Calculated properties

Y-doped, O-deficient tetragonal Hf0.75Zr0.25O2 (P42/nmc) with Y on 12.5% of cation sites and compensating vacancies on 3.12% of O sites (zero external stress, random alloy modelled by one Hf21Zr7Y4O62 SQS) was studied in LDA (remark: the same calculation in r2SCAN+rVV10 missed its lab check), where its relative energy with respect to the ferroelectric Pca2_1 phase equals -22.7 meV per formula unit. Within r2SCAN, tetragonal P42/nmc HfO2 with Sr and Ta substituting 6.25% and 12.5% of the cations, respectively (zero external stress, random alloy modelled by one Hf26Ta4Sr2O64 SQS) (remark: the same calculation in r2SCAN+rVV10 missed its lab check; the tetragonal cell is distorted, and is tetragonal only on average) is found to have a relative energy with respect to the ferroelectric Pca2_1 phase of 16.9 meV per formula unit. Within PBEsol, tetragonal P42/nmc ZrO2 with Ba and Ta substituting 6.25% and 12.5% of the cations, respectively (zero external stress, random alloy modelled by one Zr26Ta4Ba2O64 SQS) (remark: the same calculation in r2SCAN+rVV10 missed its lab check; the tetragonal cell is distorted, and is tetragonal only on average) is found to have a relative energy with respect to the ferroelectric Pca2_1 phase of -15.3 meV per formula unit. Within r2SCAN, calcium-doped Hf0.25Zr0.75O2, monoclinic P21/c polymorph, 6.25% cation-site substitution, 3.12% of O sites vacant as compensation (zero external stress, random alloy modelled by one Zr23Hf7Ca2O62 SQS) (remark: not checked against measurements) is found to have a relative energy with respect to the ferroelectric Pca2_1 phase of -40.7 meV per formula unit.